DFT results

Compound & Symmetry & Case & Theory & Remark & Result \\
\hline
CuNi2(PO4)2 & P21/c & (010) surface, ending in O (out of PO2) over PO (out of PO2), Ni, O, O, Cu, O, O, Ni and PO2, from the bulk band edges & r²SCAN+U & - & CBM depth below vacuum 7.73 eV \\
(1 0 1)-oriented CaCu$_2$Ge$_2$ surface & I4/mmm & terminated by a half layer of Ca, with Cu beneath & r²SCAN & - & mean in-plane tensile surface stress 0.6 N/m \\
Ag$_2$MgSiSe$_3$S & Cm & Se vacancy (VSe), site 2a at 0.66 0 0.25 & r²SCAN with HSE06 band edges & - & ε(2+/0) − E$_v$ 0.45 eV; E$_c$ − ε(2+/0) 1.46 eV; ε(0/-) − E$_v$ 1.44 eV; E$_c$ − ε(0/-) 0.47 eV \\
monoclinic SrAl$_2$O$_4$ & - & interstitial O (O$_\text{i}$) & DD-RSH-CAM & - & ε(+/0) − E$_v$ 2.09 eV; E$_c$ − ε(+/0) 6.20 eV; ε(0/-) − E$_v$ 4.42 eV; E$_c$ − ε(0/-) 3.88 eV; ε(-/2-) − E$_v$ 4.75 eV; E$_c$ − ε(-/2-) 3.54 eV \\
Fe$_4$CoAl$_2$ & R-3m & neutral Al vacancy (VAl), Al-rich & r²SCAN & ends as Co on Al's site beside a vacancy of Co & formation energy before relaxation 3.45 eV; ΔM$_{tot}$ 2.3 μB \\
ottemannite Sn$_2$S$_3$ & Pnma & F on the S site (FS), site 4c at 0.28 0.25 0.71 & HSE06 & - & ε(+/-) − E$_v$ 0.88 eV; E$_c$ − ε(+/-) 0.45 eV \\
sodalite-type Mg$_4$P$_6$N$_{12}$S & - & H in an interstitial position (H$_\text{i}$), in the growth that favours it most & r²SCAN with HSE06 band edges & - & formation energy (charge +1, Fermi level at VBM) -1.16 eV; formation energy (charge 0, Fermi level at VBM) 3.10 eV; formation energy (charge -1, Fermi level at VBM) 6.73 eV \\
(1 1 0)-oriented Mg$_6$MnS$_8$ surface & Fm-3m & terminated by a half layer of S, with a half layer of Mg, a half layer of S and Mg$_2$MnS$_4$ beneath, from the bulk band edges & r²SCAN & - & ionization potential (IP) 5.86 eV \\
calcium ferrite-type MgAl$_2$O$_4$ & - & interstitial O (O$_\text{i}$) & r²SCAN with HSE06 band edges & further charges may be stable & number of unpaired spins in charge state +2 0.00; number of unpaired spins in charge state +1 1; number of unpaired spins in charge state 0 0.00; number of unpaired spins in charge state -2 0.00 \\
AgZnGaTe$_3$ & Cm & Ga antisite on the Zn site (GaZn), in the growth that favours it most & r²SCAN+rVV10 with HSE06 band edges & - & formation energy (charge +1, Fermi level at VBM) -0.04 eV; formation energy (charge 0, Fermi level at VBM) 0.92 eV; formation energy (charge -1, Fermi level at VBM) 1.93 eV \\
(0 1 0)-oriented SrCaZnAs$_2$ surface & Cmc2$_1$ & Sr-terminated, with As beneath, from the bulk band edges & HSE06 & - & ionization potential (IP) 2.90 eV \\
Nb$_3$TeI$_7$ & P3m1 & F on the I site (FI), site 3d at 0.83 0.17 0.74 & r²SCAN+rVV10 with HSE06 band edges & - & spectral width of the emission at T = 300 K (e⁻ capture, initial q = +1) 0.26 eV \\
InGeSe & R-3m & I on the Se site (ISe) & DD-RSH-CAM & - & ε(+/0) − E$_v$ 0.93 eV; E$_c$ − ε(+/0) 0.01 eV \\
Y2NiMnO6 & P21/c & (111) surface, ending in 3 O over O & r²SCAN+U & - & surface energy γ 1.56 J m-2 \\
natrotantite (Na$_2$Ta$_4$O$_{11}$) & - & F on the O site (FO), site 36f at 0.03 0.28 0.53 & r²SCAN with HSE06 band edges & further charges may be stable & ZPL energy for hole capture by the 0 charge state 4.62 eV; structural relaxation energy after a defect of charge 0 captures a hole 0.66 eV; ⟨ħω⟩ (h⁺ capture, initial q = 0) 84 meV; lower-bound estimate of the Huang–Rhys parameter S for hole trapping in charge state 0 7.9; ΔE$_b$ (classical, nonradiative hole capture, q = 0) 5.94 eV; luminescence peak if a centre of charge 0 captures a hole radiatively 3.96 eV \\
Ba$_3$Ir(CN)$_3$ & P6$_3$/m & - & r²SCAN & - & formation energy relative to the convex hull 0.0 meV/atom; cohesive energy 5.83 eV/atom; ρ 5.26 g/cc; formation enthalpy with spin-orbit coupling -0.783 eV/atom \\